Simulation summary

Crystal; Space group; System; Functional; Remark; Result
pyrochlore Y2Hf2O7; Fd-3m, no. 227; -; DFT-HSE06; -; calculated electronic band gap 4.80 eV
V6SiB; Pmc21, no. 26; -; DFT-r2SCAN; -; heat of formation -0.35 eV per atom
Sr3GaO2; Pmmn, no. 59; -; DFT-r2SCAN; -; "density 4.71 g/cm^3; E_hull (compound itself excluded from the hull) 54 meV/atom; cohesive energy per atom 4.41 eV per atom; density of states at the Fermi level 0.19 per eV per atom"
Cs2TlMnCl6; P4/mmm, no. 123; -; r2SCAN+rVV10; -; bulk modulus K 31 GPa
BiInTe2; R-3m, no. 166; -; r2SCAN with spin-orbit coupling; -; E_inv (r2SCAN, negative for inverted bands) 0.59 eV
HfFeZn2; P3m1; -; DFT-r2SCAN; -; heat of formation -0.17 eV per atom
YHfGe2N5; Cmme; -; DFT-r2SCAN; -; heat of formation -0.77 eV per atom
Co2B6O9F3(NO3); R-3, no. 148; -; r2SCAN+U+rVV10; the magnetic order is undecided; magnetic moment 0.25 μB/atom
Cr4MnFe2; I4/mmm, no. 139; -; DFT-r2SCAN; -; "largest atom-resolved magnetic moment 2.98 Bohr magnetons; spontaneous magnetization 0.00 T; magnitude of the spin polarisation P at the Fermi energy 0.00 %"
Pt2ScInTe5; P3m1, no. 156; -; r2SCAN+rVV10; -; heat of formation -0.64 eV per atom
W2Tc2H3; Pbam, no. 55; -; DFT-r2SCAN; -; "density 14.36 g/cm^3; E_hull (compound itself excluded from the hull) 102 meV/atom; cohesive energy per atom 5.01 eV per atom; density of states at the Fermi level 0.34 per eV per atom"
ScFe4Si2; Pnnm, no. 58; (120)-oriented surface; DFT-r2SCAN; -; surface formation energy 2.16 J/m²